Calculated properties

At the transition-state theory on rev-vdW-DF2//r²SCAN+rVV10 level, the ligand transfer F* + SiCl2(CH3)2 → Cl* + SiFCl(CH3)2, which hands Cl to a top Al atom (originally bonded to 4 F and 2 O) on amorphous AlOF (1.39 nm² cell) (remark: r2SCAN+rVV10 missed its lab check on barriers; a higher saddle may lie on the way; one site of one small amorphous model; the barrier may be largely the molecule's release from another site; the starting site has a lower form) shows a base-10 logarithm of the forward rate constant in s⁻¹ at 150 °C, with the adsorbed state as the initial state of -2.0, a base-10 logarithm of the forward rate constant in s⁻¹ at 250 °C, with the adsorbed state as the initial state of 0.7 and a base-10 logarithm of the forward rate constant in s⁻¹ at 350 °C, with the adsorbed state as the initial state of 2.6.
According to transition-state theory on HSE06-D3(BJ)//r²SCAN+rVV10, the reaction Cl* + H* → HCl(g) (recombinative desorption) with one atom from each of two neighbouring top atoms that aren't dimerised (GeH-Cl and GeH-H) on H-terminated Ge(001)-(2×1) except at the reaction site (A = 2.56 nm² per surface cell) (remark: r2SCAN+rVV10 missed its lab check on barriers; a lower path may exist) has a log10 of the rate coefficient for crossing the barrier, in s⁻¹, at 300 °C of -3.7, a log10 of the rate coefficient for crossing the barrier, in s⁻¹, at 400 °C of -1.2 and a log10 of the rate coefficient for crossing the barrier, in s⁻¹, at 500 °C of 0.7.
At the transition-state theory on r²SCAN+rVV10 level, the reaction O-H* + YCp3 → O-Y(C5H5)2* + CpH (first ligand exchange) on α-cristobalite SiO₂(101) with 4.9 Q3 silanols (single Si-OH) per nm² (A = 1.63 nm² per surface cell) (remark: this method missed its lab check on barriers; the products lie above the transition state) shows a base-10 logarithm of the rate constant (s⁻¹) at 100 °C, with the adsorbed state as the initial state of 5.6, a base-10 logarithm of the rate constant (s⁻¹) at 200 °C, with the adsorbed state as the initial state of 7.1, a base-10 logarithm of the rate constant (s⁻¹) at 300 °C, with the adsorbed state as the initial state of 8.1 and a base-10 logarithm of the rate constant (s⁻¹) at 400 °C, with the adsorbed state as the initial state of 8.8.
At the transition-state theory on r²SCAN+rVV10 level, the reaction NH2* → NH* + H* (decomposition of an adsorbed fragment; the group's H moves to a surface Si atom that is two bonds from its site) at two neighbouring top atoms (Si-NH2 and bare Si) on 4H-SiC(0001), otherwise H-terminated (A = 0.98 nm² per surface cell) (remark: this method missed its lab check on barriers) shows a log10 of the rate coefficient for crossing the barrier, in s⁻¹, at 1100 °C of 6.7, a log10 of the rate coefficient for crossing the barrier, in s⁻¹, at 1350 °C of 7.6 and a log10 of the rate coefficient for crossing the barrier, in s⁻¹, at 1600 °C of 8.3.
At the transition-state theory on r²SCAN+rVV10 level, the etch step (*N)2(*NH)SnF + HF(g) + H2O(g) → (*N)2SnF2···*NH2 + H2O(g) (HF adding across the Sn-N back bond (to *NH), with H2O as the proton's relay; Sn in place of the reacting Si atom) on β-Si3N4(0001) with 6.0 NH2 and 6.0 NH per nm² (1.50 nm² cell) (remark: this method missed its lab check on barriers; a lower path may exist) shows a log10 of the forward rate constant (s⁻¹) at 25 °C, starting from the adsorbed reactant of -0.8, a log10 of the forward rate constant (s⁻¹) at 250 °C, starting from the adsorbed reactant of 4.5 and a log10 of the forward rate constant (s⁻¹) at 600 °C, starting from the adsorbed reactant of 7.3.
At the transition-state theory on r²SCAN+rVV10 level, the etch step (*Si)(*SiH)SiF2 + HF(g) + H2O(g) → (*Si)SiF3 + *SiH2 + H2O(g) (HF breaking the Si-Si chain bond, with H2O as the proton's relay; once the site has reacted with 1 HF) on Si(110) with a monolayer of H (one on each outermost Si atom) (simulation cell of 1.25 nm²) (remark: this method missed its lab check on barriers; a lower path may exist) shows a log10 of the forward rate constant (s⁻¹) at 25 °C, starting from the adsorbed reactant of -7.5, a log10 of the forward rate constant (s⁻¹) at 250 °C, starting from the adsorbed reactant of 0.3 and a log10 of the forward rate constant (s⁻¹) at 600 °C, starting from the adsorbed reactant of 4.5.
According to transition-state theory on HSE06-D3(BJ)//r²SCAN+rVV10, the reaction H2O(g) → OH* + H* (dissociative adsorption) at the two atoms of one dimer (bare Ge and bare Ge) on H-terminated Si(001)-(2×1) except at the reaction site (A = 2.36 nm² per surface cell) (remark: r2SCAN+rVV10 missed its lab check on barriers) has a base-10 logarithm of the rate constant (s⁻¹) at 800 °C, with the adsorbed state as the initial state of 8.8 and a base-10 logarithm of the rate constant (s⁻¹) at 1000 °C, with the adsorbed state as the initial state of 9.3.
According to transition-state theory on RPBE//r²SCAN+rVV10, the reaction SiH2* → SiH* + H* (further dissociation; following SiH4 → SiH3* + H* and then SiH3* → SiH2* + H*; the grafted Si is bonded to three Ru of the surface) on clean Ru(0001) (A = 1.01 nm² per surface cell) (remark: not checked against measurements; a ligand had already left the adsorbed group, unlike in the equation; the saddle may be that of another motion; the starting fragment isn't quite the equation's) has a log10 of the rate coefficient for crossing the barrier, in s⁻¹, at 100 °C of 5.4, a log10 of the rate coefficient for crossing the barrier, in s⁻¹, at 200 °C of 7.0, a log10 of the rate coefficient for crossing the barrier, in s⁻¹, at 300 °C of 8.1 and a log10 of the rate coefficient for crossing the barrier, in s⁻¹, at 400 °C of 8.8.
According to transition-state theory on HSE06-D3(BJ)//r²SCAN+rVV10, the reaction NH2* + H* → NH* + H2(g) (elimination from an adsorbed fragment; the group's H leaves with the other site's H) at two neighbouring top atoms (Al-NH2 and Al-H) on H-terminated AlN(0001) apart from the reaction site (θ_H = 0.75 ML, cell area 1.00 nm²) (remark: not checked against measurements; the surface rearranged as it relaxed) has a log10 of the rate coefficient for crossing the barrier, in s⁻¹, at 1100 °C of 8.0, a log10 of the rate coefficient for crossing the barrier, in s⁻¹, at 1350 °C of 8.8 and a log10 of the rate coefficient for crossing the barrier, in s⁻¹, at 1600 °C of 9.4.
At the transition-state theory on HSE06-D3(BJ)//r²SCAN+rVV10 level, the reaction PH2* → PH* + H* (decomposition of an adsorbed fragment; the group's H moves to a surface Ge atom that is three or more bonds from its site, and its P atom bonds to a surface Sn atom that is bonded to its site) at the two atoms of one dimer (Ge-PH2 and Sn-H) on otherwise clean Ge(001)-(2×1) surface (A = 2.56 nm² per surface cell) (remark: r2SCAN+rVV10 missed its lab check on barriers) shows a log10 of the rate coefficient for crossing the barrier, in s⁻¹, at 300 °C of -9.3, a log10 of the rate coefficient for crossing the barrier, in s⁻¹, at 400 °C of -6.0 and a log10 of the rate coefficient for crossing the barrier, in s⁻¹, at 500 °C of -3.6.
At the transition-state theory on ωB97M-V//r²SCAN+rVV10 level, the reaction O-H* + WF6 → O-WF5* + HF (first ligand exchange) on hydroxylated α-Al₂O₃(0001) surface (15.3 bridging OH nm⁻²) (A = 1.37 nm² per surface cell) (remark: r2SCAN+rVV10 missed its lab check on barriers; the products lie above the transition state) shows a log10 k_int (k_int in s⁻¹, from an intermediate) at 100 °C of 7.4, a log10 k_int (k_int in s⁻¹, from an intermediate) at 200 °C of 8.8, a log10 k_int (k_int in s⁻¹, from an intermediate) at 300 °C of 9.6 and a log10 k_int (k_int in s⁻¹, from an intermediate) at 400 °C of 10.2.
According to transition-state theory on r²SCAN+rVV10, the etch step *ReF5 + *F → ReF6(g) (the Re is an adatom, and takes F from the terrace) on Re(0001) with 8.6 F/nm² on the terrace (surface area of 1.05 nm² per cell) (remark: not checked against measurements; the products lie above the transition state) has a log10 of the rate coefficient for barrier crossing in s⁻¹ at 25 °C of -13.0, a log10 of the rate coefficient for barrier crossing in s⁻¹ at 250 °C of -2.1 and a log10 of the rate coefficient for barrier crossing in s⁻¹ at 600 °C of 3.7.